Calculated properties

With r2SCAN, we obtain for amorphous Hf2P2O9 on GaSb (remark: a learned potential made the glass; this method failed its lab check) an insulator density of 4.495 g/cm³ and an insulator's optical permittivity of 2.609. Calculations on Pt in contact with AlGaAs₂(001) with r2SCAN with HSE06 band edges (remark: this method failed a lab check: a barrier's change between two contacts on one III–V crystal; this method failed a lab check: a barrier's change between two nitrides or other such compounds on Si or Ge) yield an electron barrier of 1.04 eV and a hole barrier of 0.70 eV. With r2SCAN+rVV10, we obtain for InOF(011) grown on ThSiO₄(100) a work of separation of 1.50 J/m², a shortest distance across of 2.10 Å and an interface dipole of 0.01 eV. With HSE06, we obtain for I-42d AgInS2(110) on I-42d CdGeAs2(110) (remark: not checked against measurements) a valence offset (film less substrate) of -0.89 eV and a conduction offset (film less substrate) of 0.12 eV. Calculations on P63mc BeO(10-10) on Fm-3m Rh(100) with r2SCAN+rVV10 (remark: this method missed its lab check) yield an electronic permittivity of the film along the normal of 2.95. With r2SCAN, we obtain for Ir₂Si in contact with Si(111), with C segregated at the interface an interface energy of 0.20 J/m². With r2SCAN+rVV10 with HSE06 band edges, we obtain for CsO(011)/CaCN₂(112̄0) a valence offset (film less substrate) of 1.38 eV and a conduction offset (film less substrate) of -0.24 eV. With r2SCAN+rVV10, we obtain for Cmcm Pd3S(110) on I4/mmm TaNi2(001) a work of separation of 4.01 J/m², a shortest distance across of 2.25 Å and a contact potential of -0.01 eV. Calculations on a NiB(110) contact to CaTa₄O₁₁(101̄2) with r2SCAN+rVV10 with HSE06 band edges (remark: this method failed a lab check: a barrier's change between two metals on one substrate) yield an electron barrier of 1.65 eV and a hole barrier of 3.30 eV. With r2SCAN+rVV10, we obtain for Ir(111)/HfSiO₄(100) a spacing of 2.02 Å. With r2SCAN, we obtain for phosphorus in gold at 450 K a free energy of segregation to grain boundaries of -0.723 eV, a segregation energy at the deepest site of -0.772 eV and a volume added per dissolved atom of 2.147 Å³. Calculations on TaSb₂(101̄) grown on Sr₄As₂O(001) with r2SCAN+rVV10 yield a shortest distance across of 2.66 Å and an interface dipole of 1.82 eV. Calculations on AgAlS₂(110)/MgGeP₂(110) with HSE06 (remark: not checked against measurements) yield a valence offset (film less substrate) of -0.85 eV and a conduction offset (film less substrate) of 0.25 eV. Calculations on Pnma MoGe2(001) on I-42d AgGaTe2(101) with r2SCAN+rVV10 (remark: this method failed a lab check: work of separation) yield a work of separation of 1.51 J/m². Calculations on P3m1 CuScS2(11-20) on P4/nmm LaCuOS(001) with r2SCAN+rVV10 yield a work of separation of 1.13 J/m², a shortest distance across of 2.22 Å and an interface dipole of 0.28 eV. With r2SCAN+rVV10 with HSE06 band edges, we obtain for Bi₂O₂Se(101)/Zn₂SnO₄(001) [spinel (100)] a valence offset (film less substrate) of 1.34 eV.